{"formula": "AlN(0001) with 3/4 ML of F (1 ML = one per top-layer Al atom)", "case": "surface Al atom (bonded to 3 N and F; 1.8 Å below the adsorbate-free surface's top heavy atom; one of 2 alike) beside intact adsorbed EtOH, coverage 1.00 per nm²", "xc": "HSE06 ΔSCF on r2SCAN+rVV10 geometries", "remark": "its lab check passed, but had no case like this; the slab has an unscreened polarization field; the slab's own field lowers the top's lines by roughly 0.55 eV against the substrate's; its calibration, in a metal, may not carry over; a bond of the surface opens", "Al 2p3/2 binding energy (referenced to the vacuum level of the adsorbate-free surface, calibrated to one measured line) [eV]": 81.10}
{"formula": "adsorbate-free Al (111) facet", "case": "surface Al atom (bonded to 9 Al, and to F of the adsorbate; 0.3 Å above the adsorbate-free surface's top heavy atom) beside reacted SF6 (split into F3S (with no bond to the surface) and 3 × F (on Al)), coverage 0.91 per nm²", "xc": "r2SCAN ΔSCF on r2SCAN+rVV10 geometries", "remark": "its lab check passed, but had no case like this; other products may be lower", "Al 2p3/2 binding energy (referenced to the Fermi level, calibrated to one measured line) [eV]": 72.96, "Al 2p3/2 BE shift from the substrate signal [eV]": 0.31, "Al 2p3/2 initial-state shift vs. the substrate line [eV]": 0.08, "final-state term of ΔE_B(Al 2p3/2) relative to the substrate peak [eV]": 0.23}
{"formula": "amorphous Al2O3 with 7.2 F atoms/nm²", "case": "surface Al atom (bonded to F and 4 O, and to F of the adsorbate; 1.9 Å below the adsorbate-free surface's top heavy atom) beside intact adsorbed hexafluorobutadiene, coverage 0.90 per nm²", "xc": "HSE06 ΔSCF on r2SCAN+rVV10 geometries", "remark": "its lab check passed, but had no case like this; one small patch, and a learned potential made the glass; the surface is metastable, as it has a lower form; its calibration, in a metal, may not carry over", "Al 2p3/2 binding energy (referenced to the vacuum level of the adsorbate-free surface, calibrated to one measured line) [eV]": 82.07}
{"formula": "bare GaAs(110)", "case": "Al atom (bonded to 3 C, and to As of the surface) of intact adsorbed AlMe3, coverage 0.74 per nm²", "xc": "r2SCAN ΔSCF on r2SCAN+rVV10 geometries", "remark": "its lab check passed, but had no case like this; its calibration, in a metal, may not carry over", "Al 2p3/2 binding energy (referenced to the vacuum level of the adsorbate-free surface, calibrated to one measured line) [eV]": 78.17}
{"formula": "hexagonal La2O3(0001) hydroxylated to 10.0 OH groups/nm²", "case": "Al atom (in C3H8AlO2; bonded to 2 O, and to 2 O of the surface) of the adsorbed product of the step O-AlMe(OiPr)* + H2O → O-Al(OH)(OiPr)* + CH4 (earlier: AlMe2(OiPr) monomer binds at O-H and loses Me as CH4), coverage 0.83 per nm²", "xc": "HSE06 ΔSCF on r2SCAN+rVV10 geometries", "remark": "its lab check passed, but had no case like this; one of several forms of this termination; the surface is metastable, as it has a lower form; its calibration, in a metal, may not carry over; the product may have lower forms; a little less sure, as it converged slowly", "Al 2p3/2 binding energy (referenced to the vacuum level of the adsorbate-free surface, calibrated to one measured line) [eV]": 77.18}
{"formula": "bare β-Si3N4(0001)", "case": "Al atom (bonded to 3 N of the surface) of reacted AlEt3 (split into Al (on N) and 3 × C2H5 (on Si)), coverage 0.67 per nm²", "xc": "r2SCAN ΔSCF on r2SCAN+rVV10 geometries", "remark": "its lab check passed, but had no case like this; the surface is metastable, as it has a lower form; its calibration, in a metal, may not carry over; other products may be lower", "Al 2p3/2 binding energy (referenced to the vacuum level of the adsorbate-free surface, calibrated to one measured line) [eV]": 80.29}
{"formula": "(0001) surface of ruthenium with every fcc hollow occupied by one hydrogen atom", "case": "Al atom (bonded to H and 2 C, and to 2 Ru of the surface) of intact adsorbed AlHMe2, coverage 0.99 per nm²", "xc": "RPBE ΔSCF on r2SCAN+rVV10 geometries", "remark": "its lab check passed, but had no case like this; its calibration, in a metal, may not carry over; a bond of the surface opens", "Al 2p3/2 binding energy (referenced to the Fermi level, calibrated to one measured line) [eV]": 72.51}